DFT results

With r2SCAN, we obtain for Mg at the coincidence interface of W(001) with TiN(001) (most stable site, one solute atom per 0.80 nm², matched at 8:9 surface cells, rotated by 45°, TiN strained by -0.2% and -0.2%) (remark: an idealized interface, with no sites tried inside the TiN) a distance from the Mg solute to the nearest N atom of 2.59 Å, a distance from the Mg solute to the nearest Ti atom of 2.66 Å, a distance from the Mg solute to the nearest W atom of 2.73 Å, a Bader charge of solute Mg of 1.55 e and a Voronoi volume of the Mg solute of 16.5 Å3.